formula & system & theory & ΔZPE of activation from the adsorbed state [eV] & zero-point energy correction to the transition-state energy, relative to the separated reactants [eV] & zero-point energy correction to the pre-reaction adsorption energy [eV] & zero-point energy correction to the reaction energy, from separated reactants to product [eV] \\
\hline
(2×1) Si(100) with H on every dimer atom, one each & etch step (*Si)2(*SiH)GeF + HF(g) → (*Si)(*SiH)GeF2 + *SiH (HF breaking the Ge-Si back bond; Ge in place of the reacting Si atom), 1.18 nm² cell & r2SCAN+rVV10 & -0.15 & -0.07 & 0.08 & 0.01 \\